Computed values

We ran PBE on a neutral O vacancy (next to 3 La, 6 O and 3 Y) in LaY2LuO6 (P3m1) (30-atom cell, from the pure elements) (remark: doubtful: it includes the strain energy of another functional's geometry) and found that its formation enthalpy is 6.42 eV. When a neutral interstitial C atom in 2H-zinc selenide (Zn-rich limit, 36-atom supercell) is calculated with PBE+D3 (remark: doubtful: it includes the strain energy of another functional's geometry), the formation enthalpy is 5.34 eV.